- VRuFe2 (P4/mmm): r2SCAN+SOC (remark: doubtful) net magnetic moment 0.99 μB/atom
- CaZrO₃ (Amm2): r²SCAN lowest optical phonon at the zone centre (negative if imaginary) -90.00 cm⁻¹, onset of strong absorption (10 per μm) 5.192 eV, reflectance at 589 nm 11.99 %, refractive index at 589 nm 2.059, extinction coefficient at 589 nm 0.000, refractive index at 193 nm 2.791; vs observed: CaZrO3 (orthorhombic perovskite, Pnma): refractive index = 2.06 (at 589 nm, greatest principal value)
- Ni₂Cu₂InBi (P6̄m2): WC (remark: doubtful: it includes the strain energy of another functional's geometry) formation energy 0.15 eV/atom
- Cu3Si2GeP6 (C2): r²SCAN mean distance from the Cu site to its 4 nearest neighbours 2.264 Å
- Ni₅CdP (P4/mmm): r2SCAN+rVV10 volume 12.0 Å³/atom
- CoAuSn (I4/mmm): OFR2 (remark: doubtful: it includes the strain energy of another functional's geometry) formation energy 0.06 eV/atom
- VSn4S6Se4 (P3m1): rVV10 density of states within about 0.4 eV of the Fermi level 0.281 states/eV per atom, spin polarisation near the Fermi level 61.46 %, largest spin moment on one atom 1.382 μB
- FeOI (P2/c): AK13 theoretical band gap 0.64 eV
- La₂Rh₃Zn (R3̄m): HSE (remark: without LO-TO splitting) highest zone-center phonon frequency 261 cm-1
- SrCdSSe (R3m): SCAN+rVV10 theoretical band gap 2.20 eV
- Cd₇MgS₆Se₂ (P3m1): SevenNet-0 (machine-learned potential) shear modulus (Hill average) 13.87 GPa, Young's modulus (Hill average) 38.02 GPa, elastic constant C11 67.41 GPa, elastic constant C12 42.46 GPa, elastic constant C13 35.33 GPa, elastic constant C33 80.38 GPa
- La₂Ni₃MnSi₄ (P4̄m2): AM05 density of states within about 0.2 eV of the Fermi level 0.569 states/eV per atom, spin polarisation near the Fermi level 23.28 %, largest spin moment on one atom 2.581 μB
- Sn₂PtS₆, 2D sheet: MS0 ionization energy 6.64 eV
- TaW₄Mo₅ (P4/mmm): MACE-MPA-0 (machine-learned potential) (remark: without LO-TO splitting) highest zone-center phonon frequency 258 cm-1
- CaCuBi (F4̄3m): LDA (VWN) (remark: doubtful: it includes the strain energy of another functional's geometry) energy relative to the P63/mmc structure -20.84 meV/atom
- Sr3C (Cmme), on the lattice of Ba3C: GGA-PBEsol density of states within about 0.2 eV of the Fermi level 1.128 states/eV per atom
- ScLaRu₂O₆ (C2/m): MACE-MPA-0 (machine-learned potential) formation energy -1.91 eV/atom
- Cd₅Hg₃S₇Te (Cm): GGA-PBEsol (remark: doubtful: the gap is so narrow that the bands may be inverted) hole mass (harmonic mean over directions) 0.114 m_e
- C₆H₃Cl₃ (C2/c), at 3 GPa: r2SCAN+rVV10 volume 12.1 Å³/atom
- TiCoGe (P-62m), at 5 GPa: r²SCAN change in volume -2.639 %
- IrBr₂I₂ (Cmmm): r2SCAN+D3(BJ) volume 28.7 Å³/atom
- Ca₃Y (P4/mmm): HSE density of states within about 0.2 eV of the Fermi level 0.956 states/eV per atom, mean Fermi velocity 3.540 10⁵ m/s
- Ca₁₀N₄SeS₃ (P1): PET-OMAD-S (machine-learned potential) volume 20.4 Å³/atom
- Ag₇Ni₂ (I4/mmm), starting from the Immm structure: r²SCAN density 10.19 g/cm³, mean distance to the nearest neighbour 2.714 Å, lattice constant a 2.867 Å, lattice constant c 34.59 Å, shortest distance from Ag to another atom 2.691 Å